| crystal | symmetry | system | method | remark | result |
|---|---|---|---|---|---|
| Ag2GeSeTe2 | Cm | Bi substituting for Te, 1 in 12 | r²SCAN | - | theoretical ε(lowest unoccupied) − ε(highest occupied) 0.000 eV |
| Ti2AlSn | P4/mmm | neutral Al interstitial, 32-atom cell | r2SCAN+rVV10 | - | density of states within about 0.4 eV of the Fermi energy 0.663 states/eV per atom |
| ScAu5 | P-62m | Cu substituting for Au (next to 10 Au and 2 Sc), 1 in 30 | PET-MAD-S 1.6 (machine-learned potential) | - | energy of substitution 0.14 eV |
| orthorhombic Se3SrZr(010) surface | No. 62 | 3.9 Å thick layer | r2SCAN+D3(BJ) | doubtful: it includes the strain energy of another functional's geometry | surface energy σ 0.50 J/m^2 |
| Ta8Mo | I4/mmm | neutral N interstitial, 27-atom cell, from the pure elements | GGA-PBEsol | doubtful | formation energy E_f -2.62 eV |
| rhombohedral Al2MgSe4 | No. 166 | ultrathin sheet, number of layers: 1 | HSE06+D3 | - | theoretical direct band gap 2.316 eV; hole eff. mass (directional harmonic avg.) 0.567 m_e |
| monoclinic N5V2W3 | No. 8 | Cr_{W} (site 2 of 3), 1/9 substitution | DFT-LDA | - | density of states within about 0.4 eV of the Fermi energy 0.491 states/eV per atom; spin polarization near EF 3.96 %; total spin moment per cell 1.96 Bohr magnetons; largest single-site spin moment (m_max) 1.712 Bohr magnetons |
| K2NiF4-type Ba2O4Sn | - | Zr_{Sn}, 1/5 substitution | GGA-PBEsol | - | theoretical largest gap near EF 3.098 eV; theoretical ε(lowest unoccupied) − ε(highest occupied) 3.098 eV |
| tetragonal Nb3Se2 | No. 139 | ultrathin sheet, number of layers: 1 | r²SCAN | - | density of states within about 0.2 eV of the Fermi energy 0.341 states/eV per atom |
| orthorhombic GeMg2N4Sn | No. 31 | In_{Sn}, 1/4 substitution | BEEF-vdW | doubtful: it includes the strain energy of another functional's geometry | energy of substitution 1.60 eV |
| orthorhombic AlGaSb2(100) surface | No. 31 | 13.0 Å thick layer | HSE | - | E_vac − E_VBM 5.12 eV |
| Mn2Fe2Co2SnSi | P-4m2 | - | GGA-PBEsol | - | volume per atom 11.7 Å3/atom |
| tetragonal Be2CN4Si | No. 82 | - | HSE | - | theoretical band gap 4.97 eV |
| HfPd2Au | P4/mmm | - | MACE-MPA-0 (machine-learned potential) | - | K0 164 GPa |
| tetragonal CsHS(101) surface | No. 87 | 18.0 Å thick layer | HSE | - | distance between the top and bottom atomic planes of the slab 15.60 angstrom; minimum interatomic distance 1.345 angstrom |
| orthorhombic As4La5Sb | No. 71 | - | GGA-PBEsol | - | density of states within about 0.4 eV of the Fermi energy 0.213 states/eV per atom |
| Mg2InPN4 | Pmn21 | Hg substituting for In, 1 in 8 | r²SCAN | - | total spin moment per cell 1 Bohr magnetons; largest single-site spin moment (m_max) 0.346 Bohr magnetons |
| monoclinic BiP2Sn4 | No. 12 | - | GGA-PBEsol | - | lattice constant a 6.872 angstrom; b-axis length 3.993 angstrom; c-axis lattice parameter 12.96 angstrom; mass density 7.081 g/cc; ⟨dNN⟩ 2.809 angstrom; mean nearest-neighbour (NN) distance of phosphorus for a coordination number of 6 2.774 angstrom |
| TiAuAl | F-43m | - | PET-OMAD-S (machine-learned potential) | - | K0 134 GPa |
| tetragonal AlCuMg2 | No. 99 | Zn_{Mg} (next to 1 Al, 4 Cu and 8 Mg), 1/16 substitution | GGA-PBEsol | - | density of states within about 0.4 eV of the Fermi energy 0.350 states/eV per atom |
| monoclinic Mg5O6V | No. 12 | neutral F_{i}, supercell of 36 atoms | DSH | - | theoretical ε(lowest unoccupied) − ε(highest occupied) 2.972 eV; total spin moment per cell 8 Bohr magnetons; largest single-site spin moment (m_max) 2.440 Bohr magnetons |
| triclinic AlCu2InSSe3 | No. 1 | neutral V_{S}, 40-atom supercell, referenced to the pure elements | r²SCAN | - | formation energy E_f 3.19 eV |
| hexagonal Ba6BiGaSb | No. 174 | - | r²SCAN | - | mass density 5.264 g/cc; ⟨dNN⟩ 3.598 angstrom; lattice constant a 9.190 angstrom; c-axis lattice parameter 5.280 angstrom; mean nearest-neighbour (NN) distance of antimony for a coordination number of 9 3.693 angstrom; mean nearest-neighbour (NN) distance of bismuth for a coordination number of 9 3.731 angstrom |
| triclinic I2S2Zr | No. 2 | neutral V_{I} (site 2 of 2), supercell of 30 atoms | HSE03 | - | theoretical largest gap near EF 0.988 eV; theoretical ε(lowest unoccupied) − ε(highest occupied) 0.711 eV; total spin moment per cell 1 Bohr magnetons; largest single-site spin moment (m_max) 0.316 Bohr magnetons |
| monoclinic MoSe4Sn | No. 8 | - | HSE | doubtful: it includes the strain energy of another functional's geometry | formation enthalpy -0.23 eV atom⁻¹ |
| Ti2Pd2Sn | R-3m | (0001) surface, 9.5 Å film | r2SCAN+D3(BJ)-ATM | - | density of states within about 0.2 eV of the Fermi energy 0.532 states/eV per atom; spin polarization near EF 32.83 %; largest single-site spin moment (m_max) 0.820 Bohr magnetons |
| Hg3S4Zn | - | (010)-oriented film, approximately 8 Å thick, indexed in the ordered unit cell, with Te on the outermost S sites | HSE | - | E_vac − E_VBM 5.45 eV |
| monoclinic As2Zn | - | Pt_{Zn} (site 2 of 2), 1/8 substitution | DFT-LDA | doubtful: it includes the strain energy of another functional's geometry | energy of substitution 0.86 eV |
| MnSbTe | P3m1 | sheet, 3 layers | rev-vdW-DF2+SOC | doubtful | vacuum work function 4.98 eV |
| Nb2WCo9 | P4/mmm | - | r²SCAN | - | lattice constant a 3.589 angstrom; c-axis lattice parameter 10.75 angstrom |
| rock-salt InP | - | - | GGA-PBEsol | - | density of states within about 0.4 eV of the Fermi energy 0.483 states/eV per atom |
| tetragonal AsIn2P(110) surface | No. 123 | 5.6 Å thick layer | HSE | - | theoretical band gap 0.00 eV |